First-principles data

We ran r2SCAN+rVV10 on La6AuTe2 (space group #189) and found that its field gradient Vzz (Au) is 23.5 ×10²¹ V/m², its field gradient's asymmetry (Au) is 0.06, its quadrupole coupling size (Au) is 311 MHz, its highest NQR line (Au) is 156 MHz and its field gradient's asymmetry (Te) is 0.05.
When Ho2Au2Sn (space group P42/mnm) is calculated with DFT (r2SCAN), the field gradient Vzz (Au) is -9.59 ×10²¹ V/m², the field gradient's asymmetry (Au) is 0.41, the quadrupole coupling size (Au) is 127 MHz and the highest NQR line (Au) is 65.2 MHz.
We ran DFT (r2SCAN) on BaIrZn2In (space group #123) and found that its field gradient Vzz (Ir) is 5.07 ×10²¹ V/m² and its field gradient's asymmetry (Ir) is 0.00.
When Mn2FeO4 (space group C2/c) is calculated with r2SCAN+U, the field gradient Vzz (Fe) is -4.62 ×10²¹ V/m² and the field gradient's asymmetry (Fe) is 0.35.
We ran DFT (r2SCAN) on EuIrAl4Si2 (space group #123) and found that its field gradient Vzz (Si) is 0.93 ×10²¹ V/m².
When HoPt2Si (space group Pnma) is calculated with DFT (r2SCAN), the field gradient Vzz (Pt) is -16.9 ×10²¹ V/m², the field gradient's asymmetry (Pt) is 0.41 and the field gradient's asymmetry (Si) is 0.29.
We ran DFT (r2SCAN) on Ca2La2PdPt2 (space group #12) and found that its field gradient Vzz (Pt) is -14.7 ×10²¹ V/m² and its field gradient's asymmetry (Pt) is 0.11.
We ran DFT (r2SCAN) on CuAuAl2 (space group #25) and found that its field gradient Vzz (Au) is -14.8 ×10²¹ V/m² and its field gradient's asymmetry (Au) is 0.42.
We ran DFT (r2SCAN) on BaRhIrCu (space group R3m) and found that its field gradient Vzz (Ir) is 19.3 ×10²¹ V/m², its field gradient's asymmetry (Ir) is 0.00, its quadrupole coupling size (Ir) is 381 MHz and its highest NQR line (Ir) is 191 MHz.
We ran DFT (r2SCAN) on Ca2Au2Hg3 (space group #65) and found that its field gradient Vzz (Au) is 26.4 ×10²¹ V/m² and its field gradient's asymmetry (Au) is 0.36.
When VPdAu (space group #107) is calculated with DFT (r2SCAN), the field gradient Vzz (Au) is 2.67 ×10²¹ V/m², the field gradient's asymmetry (Au) is 0.13, the quadrupole coupling size (Au) is 35.3 MHz and the highest NQR line (Au) is 17.7 MHz.
We ran DFT (r2SCAN) on HgCrIrO6 (space group #5) and found that its field gradient Vzz (Hg) is -22.6 ×10²¹ V/m², its field gradient's asymmetry (Hg) is 0.21, its quadrupole coupling size (Hg) is 212 MHz and its highest NQR line (Hg) is 107 MHz.
We ran r2SCAN+rVV10 on BaAu4Bi4 (space group #137) and found that its field gradient Vzz (Au) is -11.7 ×10²¹ V/m² and its field gradient's asymmetry (Au) is 0.27.
We ran DFT (r2SCAN) on Ba2PdPt (space group #11) and found that its field gradient Vzz (Pt) is 19.1 ×10²¹ V/m² and its field gradient's asymmetry (Pt) is 0.43.
We ran DFT (r2SCAN) on Ba5Au2Sn (space group #140) and found that its field gradient Vzz (Au) is 16.3 ×10²¹ V/m², its field gradient's asymmetry (Au) is 0.94, its quadrupole coupling size (Au) is 215 MHz and its highest NQR line (Au) is 122 MHz.
When MgPtZn3 (space group #63) is calculated with DFT (r2SCAN), the field gradient Vzz (Pt) is -11.0 ×10²¹ V/m² and the field gradient's asymmetry (Pt) is 0.77.
We ran DFT (r2SCAN) on La2PtZn4Ge3 (space group #115) and found that its field gradient Vzz (Pt) is -19.8 ×10²¹ V/m² and its field gradient's asymmetry (Pt) is 0.00.
We ran DFT (r2SCAN) on Ba2AuZn3In4 (space group P-4m2) and found that its field gradient Vzz (Au) is 1.31 ×10²¹ V/m² and its field gradient's asymmetry (Au) is 0.00.
We ran DFT (r2SCAN) on LaAuIn2 (space group #63) and found that its field gradient Vzz (Au) is 6.40 ×10²¹ V/m² and its field gradient's asymmetry (Au) is 0.43.
When Rh2AuSi4 (space group R-3m) is calculated with DFT (r2SCAN), the field gradient Vzz (Au) is -29.2 ×10²¹ V/m², the field gradient's asymmetry (Au) is 0.00, the quadrupole coupling size (Au) is 386 MHz and the highest NQR line (Au) is 193 MHz.
When Cr4AuGaC2 (space group #187) is calculated with DFT (r2SCAN), the field gradient Vzz (C) is -0.03 ×10²¹ V/m².
We ran DFT (r2SCAN) on TaVPt2 (space group #123) and found that its field gradient Vzz (Pt) is -12.9 ×10²¹ V/m² and its field gradient's asymmetry (Pt) is 0.06.
When Hf2Rh5Pt (space group Pbam) is calculated with DFT (r2SCAN), the field gradient Vzz (Hf) is 0.88 ×10²¹ V/m², the field gradient's asymmetry (Hf) is 0.03, the quadrupole coupling size (Hf) is 71.6 MHz, the highest NQR line (Hf) is 15.3 MHz, the field gradient Vzz (Pt) is -8.62 ×10²¹ V/m² and the field gradient's asymmetry (Pt) is 0.15.
When Y4HfIr5 (space group #123) is calculated with DFT (r2SCAN), the field gradient Vzz (Hf) is 2.02 ×10²¹ V/m², the quadrupole coupling size (Hf) is 165 MHz and the highest NQR line (Hf) is 35.3 MHz.
We ran DFT (r2SCAN) on MgIr2Si2 (space group #139) and found that its field gradient Vzz (Ir) is 5.97 ×10²¹ V/m² and its field gradient's asymmetry (Ir) is 0.00.
We ran DFT (r2SCAN) on Sc2IrPt3Si4 (space group #115) and found that its field gradient Vzz (Ir) is -8.58 ×10²¹ V/m² and its field gradient's asymmetry (Ir) is 0.00.
When CaAu2Al (space group #166) is calculated with DFT (r2SCAN), the field gradient Vzz (Au) is 22.7 ×10²¹ V/m² and the field gradient's asymmetry (Au) is 0.00.
When Hf2Pd3Au4 (space group #12) is calculated with DFT (r2SCAN), the field gradient Vzz (Hf) is -3.63 ×10²¹ V/m², the field gradient's asymmetry (Hf) is 0.61, the quadrupole coupling size (Hf) is 296 MHz and the highest NQR line (Hf) is 60.9 MHz.
We ran DFT (r2SCAN) on Sr2Ir2Ge (space group #15) and found that its field gradient Vzz (Ir) is -21.3 ×10²¹ V/m² and its field gradient's asymmetry (Ir) is 0.70.
We ran r2SCAN+rVV10 on Tl2OsBr4Cl2 (space group #12) and found that its field gradient Vzz (Os) is 24.3 ×10²¹ V/m², its field gradient's asymmetry (Os) is 0.01, its quadrupole coupling size (Os) is 505 MHz and its highest NQR line (Os) is 253 MHz.
When RuIrZn (space group #107) is calculated with DFT (r2SCAN), the field gradient Vzz (Ir) is 0.84 ×10²¹ V/m² and the field gradient's asymmetry (Ir) is 0.00.
When CsCdAuTe2 (space group Cmme) is calculated with r2SCAN+rVV10, the field gradient Vzz (Au) is -45.9 ×10²¹ V/m², the field gradient's asymmetry (Au) is 0.35, the quadrupole coupling size (Au) is 607 MHz and the highest NQR line (Au) is 309 MHz.